Simulation summary

Calculations on YCu2Pb in Fm-3m with PBEsol yield an elastic constant C44 of 39.28 GPa, a Poisson's ratio (Hill average) of 0.342, a longitudinal speed of sound in a polycrystal of 3.612 km/s, a transverse speed of sound in a polycrystal of 1.771 km/s and an elastic Debye temperature of 224.1 K. With SevenNet-l3i5 (machine-learned potential), we obtain for HfV2SiC4 in No. 156 (remark: doubtful: it relaxed to a cell whose proportions differ from the given one's by over 8%) an elastic constant C44 of 44.33 GPa and a Poisson's ratio (Hill average) of 0.392. Calculations on ZrAu3 in I4/mmm with MACE-MPA-0 (machine-learned potential) yield an elastic constant C44 of 70.22 GPa, a Poisson's ratio (Hill average) of 0.401, a longitudinal speed of sound in a polycrystal of 2.870 km/s, a transverse speed of sound in a polycrystal of 1.167 km/s and an elastic Debye temperature of 148.2 K. With SevenNet-l3i5 (machine-learned potential), we obtain for Li3PS3 in No. 160 an elastic constant C44 of 5.48 GPa, a Poisson's ratio (Hill average) of 0.367, a longitudinal speed of sound in a polycrystal of 4.161 km/s, a transverse speed of sound in a polycrystal of 1.910 km/s and an elastic Debye temperature of 243.2 K. Calculations on Li3TaSSe3 in No. 160 with PET-MAD-S 1.6+D3(BJ) (machine-learned potential) yield an elastic constant C44 of 10.85 GPa, a Poisson's ratio (Hill average) of 0.282, a longitudinal speed of sound in a polycrystal of 2.358 km/s, a transverse speed of sound in a polycrystal of 1.299 km/s and an elastic Debye temperature of 141.2 K. With PET-OMAD-S (machine-learned potential), we obtain for LaTeF in P4/nmm an elastic constant C44 of 44.10 GPa, a Poisson's ratio (Hill average) of 0.284, a longitudinal speed of sound in a polycrystal of 3.623 km/s, a transverse speed of sound in a polycrystal of 1.991 km/s and an elastic Debye temperature of 231.8 K. Calculations on InPbCrF6 in No. 143 with rVV10 yield an elastic constant C44 of 13.40 GPa, a largest spin moment on one atom of 2.503 μB and a Poisson's ratio (Hill average) of 0.255. Calculations on BaCaAs2 in No. 187 with PBEsol yield an elastic constant C44 of 28.73 GPa, a Poisson's ratio (Hill average) of 0.261, a longitudinal speed of sound in a polycrystal of 4.125 km/s, a transverse speed of sound in a polycrystal of 2.347 km/s and an elastic Debye temperature of 248.8 K.